{"formula": "(100) CuAuYSi2 surface", "sg": "I-4m2, no. 119", "case": "thickness t = 12.1 Å", "xc": "HSE", "remark": "doubtful", "density of states within about 0.2 eV of the Fermi level [states/eV per atom]": 0.227}
{"formula": "Sc2SiS", "case": "(11-20)-cut slab, slab thickness ca. 7 Å, Miller indices {110} in the underlying cubic lattice, In substitution at the outermost Sc positions", "xc": "r²SCAN", "remark": "doubtful", "density of states within about 0.2 eV of the Fermi level [states/eV per atom]": 0.180}
{"formula": "(100) Al3Ca2 surface", "sg": "Fdd2, no. 43", "case": "thickness t = 7.6 Å", "xc": "GGA-PBEsol", "density of states within about 0.2 eV of the Fermi level [states/eV per atom]": 0.715}
{"formula": "CuPt6Co5", "case": "(010)-cut slab, t_film ≈ 11 Å, surface ∥ parent {110}_tet, Fe replacing the outermost Co", "xc": "r²SCAN", "density of states within about 0.2 eV of the Fermi level [states/eV per atom]": 0.760, "spin polarisation near the Fermi level [%]": -57.72, "largest spin moment on one atom [μB]": 3.506}